Within r2SCAN, Rb₃LaF₆ (P2₁/c, monoclinic) is found to have a formation energy from the elements of -3.5 eV/atom.

RbNi₃S₃ (Fmmm, orthorhombic) was studied in PBE, where its formation energy from the elements equals -0.5 eV/atom.

Within r2SCAN, MgPd₅ (P4/mmm, tetragonal) is found to have a formation energy from the elements of -0.3 eV/atom.

Within r2SCAN+rVV10, Zr₃Tl₂N₂ (P6₃mc, hexagonal) is found to have a formation energy from the elements of -1.1 eV/atom.